First-principles data

HSE06 (partly with r2SCAN force constants) + T-matrix and Boltzmann transport run on zinc(II) oxide, Bi-for-Zn substitution, q = +1, without phonon-carrier scattering, orientational average (remark: the same calculation in r2SCAN missed its lab check on dopants that give free carriers; the defect's scattering is probably a little low) finished: lattice thermal conductivity at 300 K for a defect concentration of 1 × 10¹⁷ cm⁻³ = 53.9 W/(m·K), lattice thermal conductivity at 300 K for a defect concentration of 1 × 10¹⁸ cm⁻³ = 51.8 W/(m·K), 300 K lattice thermal conductivity at a defect density of 1E19 cm-3 = 43.0 W/(m·K), phononic thermal conductivity at 300 K with 1 × 10²⁰ defects per cubic centimeter = 24.6 W/(m·K), κL at 300 K with 1 × 10²¹ defects/cm³ = 7.91 W/(m·K)
optB88-vdW//rev-vdW-DF2 run on Ru(10-11) with adsorbed cyclo-CCCHCHCH (remark: the same calculation in rev-vdW-DF2 missed its lab check) finished: ΔE_form (ref. CH4(g) and H2(g)) = 4.67 eV
ωB97M-V/SMD//B3LYP-D4 run on first intermediate in the aqueous cleavage of the Si-O bond of Si(CH3)(OH)2-OSiH3 (a cluster model of a low-k organosilicate) by HF with acetic acid, 3 further explicit waters, etchant at 1 mol/L, its parts already together, associative path; at this point: adduct finished: Si-O Wiberg bond order (bond to the leaving group) = 0.54, intrinsic atomic orbital partial charge on the central silicon atom = 1.81 e, charge of the departing O atom in the intrinsic atomic orbital basis = -1.02 e, Wiberg bond order of the new Si–F bond = 0.36
r2SCAN meta-GGA run on rhodium aluminide [Pm-3m], isolated [111] nanowire with a diameter of 0.57 nm, made, 10 atoms per unit cell, composition Al5Rh5, T = 300 K, transport along the wire axis (remark: not checked against measurements; gapped, so only thermal carriers conduct and the value is very unsure) finished: ballistic conductance = 0.927 G₀, ballistic conductance per unit cross-sectional area = 0.281 ×10¹⁵ S/m², ballistic conductance per unit area relative to bulk = 0.671, σ/σ_bulk (same constant τ) = 0.224
BEEF-vdW + harmonic transition-state theory on rescaled rev-vdW-DF2 geometries and vibrations run on near-surface N diffusion into the Si-terminated NiSi2(111) slab, N areal density 2.0 nm⁻², from the energetically preferred site in the top 2.58 Å to that 2.58–5.16 Å below the surface (remark: not checked against measurements; a whole plane shifted sideways, so it may depend on the slab's size) finished: log₁₀ k (T = 200 °C, k in s⁻¹) = 6.0, log₁₀ k (T = 300 °C, k in s⁻¹) = 7.2, log₁₀ k (T = 400 °C, k in s⁻¹) = 8.1
r2SCAN+rVV10//rev-vdW-DF2 run on an adlayer of OH on Si-terminated CoSi2(111), 1.12 nm² cell (remark: not checked against measurements; the surface itself rearranges; lies above a mixture of thinner and denser layers in rev-vdW-DF2; the thin slab's top layer has slid) finished: average formation energy per adsorbate at a coverage of 5.4 nm⁻², relative to gas-phase H2O and H2 = -1.15 eV, average formation energy per adsorbate at a coverage of 8.1 nm⁻², relative to gas-phase H2O and H2 = -1.21 eV, average formation energy per adsorbate at a coverage of 9.9 nm⁻², relative to gas-phase H2O and H2 = -1.14 eV
LAK on r2SCAN geometries run on amorphous In-Ga oxide (In:Ga = 1:1), In atom (neighbours O at 2.04, 2.07, 2.08 and 2.10 Å; nearest metal Ga at 3.14 Å; 2.22 Å from the defect) at an O vacancy (charge +2; the missing O was bonded to 2 In and 1 Ga; nearest metals In at 2.2 Å, In at 2.4 Å, Ga at 2.8 Å, Ga at 3.1 Å and Ga at 3.4 Å) (remark: such values missed their lab check, which had only other elements; a learned potential made the glass; includes a lasting rearrangement of the glass) finished: quadrupole coupling constant C_Q of ¹¹⁵In = 386 MHz, quadrupolar asymmetry = 0.12
LC-ωPBE-D3(BJ)/SMD//B3LYP-D4 with no outer waters run on aqueous conversion of [Cu(C6H4O2)(H2O)2] (distorted tetrahedral, doublet, ligand bound by 2 phenolic O) to [Cu(C6H5O2)(OH)(H2O)] (square planar, doublet, ligand bound by 1 phenolic O and 1 phenolic OH, protonated at coordinated phenolic O), balanced by liquid water; ligand, in any protonation state: catecholate (remark: not checked against measurements; a ligand is largely a radical, so the oxidation state is only formal) finished: standard free energy change ΔG° at 25 °C = 16.0 kJ/mol
r2SCAN-D4//ωB97X-D3(BJ) run on reactant complex of the gas-phase oxidative addition Ir(C2H4)(acac) + NH3 → IrH(C2H4)(acac)(NH2), singlet; acac: acetylacetonate (remark: not checked against measurements) finished: H − H(separated reactants) at 298 K = -181.2 kJ/mol
r2SCAN+rVV10//PBE0-D3(BJ) run on gas-phase reaction CH3CHNCH3 → CH3CHNCH2 + H (remark: not checked against measurements) finished: 298 K enthalpy of reaction = 342.0 kJ/mol
transition-state theory on r2SCAN+rVV10 run on clean Co(0001), reaction MoO2Cl2 → MoO2Cl* + Cl* at a full inhibitor layer of aniline (bound by aniline → C6H6N* + ½ H2; 2.0 per nm²), in-plane cell area 1.47 nm², pressure of the gas 10 Pa (remark: not checked against measurements; a higher saddle may lie on the way; from a constrained structure, not a true saddle; the inhibitors move aside, over an unknown barrier; the product can fall back, so it assumes a further step that takes 1 s; with estimated vibrations) finished: log10 of the net rate per site in s⁻¹ at 250 °C, for this reaction in the absence of competing ones = 4.2, log10 of the net rate per site in s⁻¹ at 400 °C, for this reaction in the absence of competing ones = 4.2, log10 of the net rate per site in s⁻¹ at 550 °C, for this reaction in the absence of competing ones = 3.5
ωB97M-V//PBE0-D3(BJ) run on gas-phase reaction GaH2(SMe) → GaH2 + SMe (remark: not checked against measurements) finished: bond dissociation enthalpy at 298 K = 343.0 kJ/mol, reaction Gibbs free energy at 298 K and 1 bar = 298 kJ/mol, reaction Gibbs free energy at 500 K and 1 bar = 267 kJ/mol, reaction Gibbs free energy at 700 K and 1 bar = 236 kJ/mol
rev-vdW-DF2 run on SiCl4* → SiCl3* + Cl* on Cu(111) (remark: not checked against measurements) finished: reaction energy with each species adsorbed separately = -0.69 eV
DFT (PBEsol) run on 5-atom Al cluster on clean Ge(100), p(2×2) asymmetric-dimer reconstruction, lowest-energy structure found, unreacted with the surface (remark: the same calculation in r2SCAN+rVV10 missed its lab check; an atom lies within the surface; a much lower form may have been missed; rests on an intact structure that is metastable against reacting with the surface; the flat form isn't level) finished: reaction energy for cluster(N) → cluster(N−1) + isolated adatom, all adsorbed = 0.78 eV
ωB97M(2)//PBE0-D3(BJ) run on gas-phase reaction CoF → Co + F finished: bond dissociation enthalpy at 298 K = 425.9 kJ/mol
B2GP-PLYP-D3(BJ)//ωB97X-D3(BJ) run on gas-phase ion-pair formation e⁻ + Ni(CO)3(thf) → Ni(CO)3⁻ + THF⁺ + e⁻, thf: tetrahydrofuran (remark: not checked against measurements; spin-contaminated) finished: thermochemical reaction threshold ΔE(0 K) = 9.22 eV
LAK on r2SCAN geometries run on amorphous In-Ga oxide (In:Ga = 3:1), H atom (of a hydroxyl; nearest O at 0.994 and 1.68 Å; its O has Ga at 1.91 Å (which has 4 O), In at 2.22 Å (6 O), In at 2.27 Å (6 O)) at interstitial H (charge +1; as a hydroxyl; nearest metals Ga at 2.3 Å, In at 2.6 Å, In at 2.8 Å, In at 3.0 Å and In at 3.0 Å) (remark: such values missed their lab check, which had only other elements; a learned potential made the glass) finished: NQCC C_Q for ²H = 0.208 MHz, quadrupolar asymmetry = 0.07
scalar-relativistic Hartree-Fock run on two-atom system of uncharged Kr and Pb in free space, lowest potential curve found, separated-atom asymptote set to zero (remark: not checked against measurements) finished: interaction energy at a separation of 0.35 Å = 10094.1 eV, interaction energy at a separation of 0.4 Å = 6981.2 eV, interaction energy at a separation of 0.45 Å = 4920.6 eV, interaction energy at a separation of 0.5 Å = 3508.7 eV, interaction energy at a separation of 0.6 Å = 1912.0 eV, interaction energy at a separation of 0.7 Å = 1127.5 eV
r2SCAN+rVV10//rev-vdW-DF2 run on reaction AlH(Me-amd)* → Al(Me-amd)* + H* on Al/Ni-terminated NiAl(110), Me-amd: N,N'-dimethylacetamidinate (remark: the same calculation in rev-vdW-DF2 missed its lab check) finished: Ea from the adsorbed reactant = 0.12 eV
r2SCAN+rVV10 run on tetragonal (P42/nmc) Hf0.5Zr0.5O2 with Sm on 12.5% of the cation sites and compensating vacancies on 3.12% of the O sites, stress-free, one quasi-random Hf14Zr14Sm4O62 cell (remark: not checked against measurements; the tetragonal cell is distorted, and is tetragonal only on average; nearer to cubic than to tetragonal) finished: polycrystalline bulk modulus in the Hill approximation = 212 GPa, shear modulus (Voigt–Reuss–Hill average) = 80 GPa
r2SCAN+rVV10 run on Si2N2O (amorphous), reaction Si-N + HF → Si-F + H-N of one molecule with one Si-N bond, at one 1.75 Å bond picked as typical, with the attacked Si bonded to 2 O and 2 N, and the leaving N to 3 Si at angles of 131° and 132° to the bond, in the product (remark: a learned potential made the glass) finished: q_Bader(attacked Si) = 3.22 e, net Bader charge on the departing N = -1.95 e, atoms-in-molecules (AIM) net charge of the molecule's fluorine = -0.87 e, Bader effective charge of the H atom that undergoes transfer = 0.43 e
rev-vdW-DF2 run on NHNH adsorbed on Mo/N-terminated β-Mo2N(001) (remark: this method missed its lab check on binding energies) finished: harmonic Gibbs free energy of adsorption at 10 Pa and 200 °C = -2.28 eV, harmonic Gibbs free energy of adsorption at 10 Pa and 300 °C = -2.01 eV, harmonic Gibbs free energy of adsorption at 10 Pa and 400 °C = -1.74 eV
r2SCAN+rVV10 run on a shorted capacitor of tetragonal (P4mm) KNbO3 (001) between IrO2-ended SrIrO3(001) electrodes, 17 cation planes thick, ending in KO, cubic perovskite SrIrO3 strained to fit the film, abrupt single-domain model, planes counted from the interface that the polarization points away from (remark: not checked against measurements) finished: out-of-plane polar shift between the cation and anion sublattices at cation layer 13 = 0.04 angstrom, out-of-plane polar shift between the cation and anion sublattices at cation layer 14 = 0.08 angstrom, out-of-plane polar shift between the cation and anion sublattices at cation layer 15 = 0.05 angstrom, out-of-plane polar shift between the cation and anion sublattices at cation layer 16 = 0.07 angstrom, out-of-plane polar shift between the cation and anion sublattices at cation layer 17 = 0.12 angstrom
ωB97M-V//ωB97X-D3(BJ) run on the gas-phase dissociative ionization e⁻ + NiCl2(AsH3) → NiCl2 + AsH3⁺ + 2 e⁻ (remark: not checked against measurements) finished: thermochemical reaction threshold ΔE(0 K) = 10.32 eV